Simulation summary

With r2SCAN+rVV10//rev-vdW-DF2, we obtain for the transfer of one N(CH3)2 ligand from adsorbed Mo(N(CH3)2)2 to the Mo(321) surface (leaving adsorbed Mo(N(CH3)2)) (remark: this method puts whole depositions too far uphill) a ΔrE for separately adsorbed species of -0.48 eV.